[PBEsol on HSE06 geometries] 4H-silicon carbide, C–F complex (Cᵢ–Fᵢ), 4H polytype, charge -2, spin 1/2, about Cs symmetry, nucleus: C with 4 Si at 1.86 to 1.95 Å, 2.74 Å from the atom with the most spin, mean of 2 alike: carbon-13 contact hyperfine coupling = 11.1 MHz, ¹³C anisotropic hyperfine parameter b (A∥ = a + 2b) = 1.60 MHz, local spin population from Voronoi analysis = 0.017 electrons